First-principles data

| compound | symmetry | method | remark | mixing enthalpy with respect to P3m1 BaBePH and P3m1 BaBeAsH [meV/atom] |
|---|---|---|---|---|
| As2Ba3Be3H3P | R3 | vdW-DF-cx | doubtful: it includes the strain energy of another functional's geometry | -0.186 |